Calculated properties

Within DFT (PBEsol), rhombohedral Au₅Sn [R32] (+4.5% shear strain between [0001] and [1-100]) is found to have a R at 589 nm of 69.66 %, a real refractive index (589 nm) of 1.783, an imaginary refractive index (589 nm) of 3.970 and an imaginary refractive index (193 nm) of 1.740.
Within r²SCAN+D4, As2S3 [P21/m] (on the lattice of Sb2S3) is found to have a R at 589 nm of 54.91 %, a real refractive index (589 nm) of 3.346, an imaginary refractive index (589 nm) of 3.286, a real refractive index (193 nm) of 1.203 and an imaginary refractive index (193 nm) of 1.631. As measured, unstrained As2S3 (amorphous) has a refractive index of 2.4 (fiber glass).
Within r2SCAN meta-GGA, Mn4CoAl5 [P4/mmm] is found to have a R at 589 nm of 49.14 %, a real refractive index (589 nm) of 2.634, an imaginary refractive index (589 nm) of 2.740, a real refractive index (193 nm) of 2.025 and an imaginary refractive index (193 nm) of 2.333.
Within r2SCAN meta-GGA, Pd2AgCu2In [P-6m2] is found to have a R at 589 nm of 67.04 %, a real refractive index (589 nm) of 1.688, an imaginary refractive index (589 nm) of 3.642, a real refractive index (193 nm) of 1.356 and an imaginary refractive index (193 nm) of 1.573.
cubic Ba₂AsTaO₆ [Fm3̄m] was studied in HSE06+BSE, where its R at 589 nm equals 19.81 % and its real refractive index (589 nm) equals 2.604.
rhombohedral W₂RuCo₃ [R3̄m] (on the lattice of Nb2RuCo3) was studied in DFT (PBEsol), where its R at 589 nm equals 64.45 %, its real refractive index (589 nm) equals 3.145, its imaginary refractive index (589 nm) equals 4.267, its real refractive index (193 nm) equals 1.064 and its imaginary refractive index (193 nm) equals 2.536.
tetragonal In₃Au₂P₅ [P4/mmm] was studied in MS1, where its R at 589 nm equals 56.41 %, its imaginary refractive index (589 nm) equals 3.292 and its real refractive index (193 nm) equals 1.098.
Within DFT (PBEsol), rhombohedral CuAlS₂ (copper aluminum disulfide) [R3m] is found to have a R at 589 nm of 27.47 %, a real refractive index (589 nm) of 3.132, an imaginary refractive index (589 nm) of 0.448, a real refractive index (193 nm) of 2.312 and an imaginary refractive index (193 nm) of 2.140. When CuAlS2 (chalcopyrite, I-42d) is measured, the refractive index is 2.4.
Within r²SCAN-L, tetragonal Ta₂B (ditantalum boride) [I4/mcm] (+4.5% biaxial strain in the (001) plane) is found to have a R at 589 nm of 51.88 %, a real refractive index (589 nm) of 4.026, an imaginary refractive index (589 nm) of 2.864, a real refractive index (193 nm) of 2.520 and an imaginary refractive index (193 nm) of 2.507.
Zr4Ru [R-3m] (on the lattice of Ti4Ru) was studied in DFT-LDA, where its R at 589 nm equals 66.73 %, its real refractive index (589 nm) equals 3.494, its imaginary refractive index (589 nm) equals 4.671, its real refractive index (193 nm) equals 1.223 and its imaginary refractive index (193 nm) equals 2.798.
monoclinic AlBPSb [Pm] was studied in r2SCAN meta-GGA, where its R at 589 nm equals 33.44 %, its real refractive index (589 nm) equals 3.728, its imaginary refractive index (589 nm) equals 0.229, its real refractive index (193 nm) equals 1.432 and its imaginary refractive index (193 nm) equals 2.849.
monoclinic VSn₂TaTe₇Se [Pm] was studied in r²SCAN-L, where its R at 589 nm equals 41.04 %, its real refractive index (589 nm) equals 2.816, its imaginary refractive index (589 nm) equals 2.131, its real refractive index (193 nm) equals 1.230 and its imaginary refractive index (193 nm) equals 1.964.
Within mBEEF, Mo4NiGaC2 [P-6m2] is found to have a R at 589 nm of 57.32 %, a real refractive index (589 nm) of 3.752, an imaginary refractive index (589 nm) of 3.548, a real refractive index (193 nm) of 1.975 and an imaginary refractive index (193 nm) of 2.385.
Within HSE06+BSE, trigonal H₂Ca₂O₃ [P3̄m1] (-0.8% uniaxial strain along [11-20]) is found to have a R at 589 nm of 8.758 % and a real refractive index (589 nm) of 1.841.
Within OFR2, Mn3AuN [P-4m2] is found to have a R at 589 nm of 46.82 %, a real refractive index (589 nm) of 3.375, an imaginary refractive index (589 nm) of 2.499, a real refractive index (193 nm) of 1.423 and an imaginary refractive index (193 nm) of 1.974.
Within DFT (PBEsol), TaCu5 [P-62m] is found to have a R at 589 nm of 53.69 %, a real refractive index (589 nm) of 3.491, an imaginary refractive index (589 nm) of 3.160 and an imaginary refractive index (193 nm) of 1.742.
Within MS0, tetragonal Pd₅ZnBi [P4/mmm] (+3% biaxial strain in the (001) plane) is found to have a R at 589 nm of 65.86 %, a real refractive index (589 nm) of 2.466, an imaginary refractive index (589 nm) of 4.109, a real refractive index (193 nm) of 1.281 and an imaginary refractive index (193 nm) of 1.585.
cubic TaZrAl₄ [F4̄3m] was studied in DFT-LDA, where its R at 589 nm equals 53.46 %, its real refractive index (589 nm) equals 4.035, its imaginary refractive index (589 nm) equals 3.054, its real refractive index (193 nm) equals 1.293 and its imaginary refractive index (193 nm) equals 2.708.
Within MGGAC, cubic TaRh [Pm3̄m] is found to have a R at 589 nm of 39.37 %, a real refractive index (589 nm) of 1.551, an imaginary refractive index (589 nm) of 1.930, a real refractive index (193 nm) of 1.381 and an imaginary refractive index (193 nm) of 3.046.
trigonal Sn₂TiSe₃Te₃ [P3m1] was studied in r²SCAN+rVV10, where its R at 589 nm equals 33.42 %, its real refractive index (589 nm) equals 3.100, its real refractive index (193 nm) equals 1.384 and its imaginary refractive index (193 nm) equals 2.072.
Within r2SCAN meta-GGA, Ti5Rh4Al [P4/mmm] is found to have a R at 589 nm of 46.62 %, a real refractive index (589 nm) of 3.232, an imaginary refractive index (589 nm) of 2.512, a real refractive index (193 nm) of 1.095 and an imaginary refractive index (193 nm) of 2.362.
tetragonal MgTaOs₂ [P4/mmm] was studied in optPBE-vdW, where its R at 589 nm equals 53.55 %, its real refractive index (589 nm) equals 4.845, its imaginary refractive index (589 nm) equals 2.750, its real refractive index (193 nm) equals 1.388 and its imaginary refractive index (193 nm) equals 2.560.
Within DFT (PBEsol), tetragonal Au₂ZnSnS₄ [I4̄2m] (on the lattice of Ag2ZnSnS4) is found to have a R at 589 nm of 25.36 %, a real refractive index (589 nm) of 2.817, an imaginary refractive index (589 nm) of 0.727, a real refractive index (193 nm) of 2.148 and an imaginary refractive index (193 nm) of 1.761.
Within optPBE-vdW, tetragonal TaFeGa₅ [P4/mmm] (-2.25% biaxial strain in the (001) plane) is found to have a R at 589 nm of 50.63 %, a real refractive index (589 nm) of 3.207, an imaginary refractive index (589 nm) of 2.878, a real refractive index (193 nm) of 1.317 and an imaginary refractive index (193 nm) of 3.066.
Within r2SCAN meta-GGA, Ag6InSn [P-6m2] is found to have a R at 589 nm of 77.13 %, a real refractive index (589 nm) of 1.447, an imaginary refractive index (589 nm) of 4.396 and an imaginary refractive index (193 nm) of 1.471.
Within r2SCAN meta-GGA, monoclinic Pt₂Cu₃Au₃ [P2/m] (P2/m order with 67% unlike pairs) is found to have a R at 589 nm of 67.08 %, a real refractive index (589 nm) of 1.818, an imaginary refractive index (589 nm) of 3.762 and an imaginary refractive index (193 nm) of 1.551.
rhombohedral Nb₂Mo₅ [R3̄m] was studied in DFT-LDA, where its R at 589 nm equals 61.52 %, its real refractive index (589 nm) equals 3.991, its imaginary refractive index (589 nm) equals 4.072, its real refractive index (193 nm) equals 0.785 and its imaginary refractive index (193 nm) equals 3.026.
Within r2SCAN meta-GGA, tetragonal Ag₅GaAs [P4/mmm] is found to have a R at 589 nm of 61.55 %, a real refractive index (589 nm) of 1.659 and an imaginary refractive index (589 nm) of 3.192.
Within r2SCAN meta-GGA, cubic Nb₈Ta₃AlMo₄ [Pm3̄m] is found to have a R at 589 nm of 60.18 %, a real refractive index (193 nm) of 1.001 and an imaginary refractive index (193 nm) of 3.043.
rhombohedral W₈SiC₃ [R3̄m] was studied in rMS-RPBEl, where its R at 589 nm equals 54.83 %, its real refractive index (589 nm) equals 3.125, its imaginary refractive index (589 nm) equals 3.264, its real refractive index (193 nm) equals 1.849 and its imaginary refractive index (193 nm) equals 2.683.
tetragonal CrRh₂Pb [I4/mmm] was studied in r2SCAN meta-GGA, where its R at 589 nm equals 62.78 %, its real refractive index (589 nm) equals 3.842, its imaginary refractive index (589 nm) equals 4.224, its real refractive index (193 nm) equals 1.536 and its imaginary refractive index (193 nm) equals 1.943.
Within OFR2, VTi2Si3C6 [P3m1] (+2% uniaxial strain along [11-20]) is found to have a R at 589 nm of 40.34 %, a real refractive index (589 nm) of 4.177, an imaginary refractive index (589 nm) of 1.099, a real refractive index (193 nm) of 1.989 and an imaginary refractive index (193 nm) of 1.782.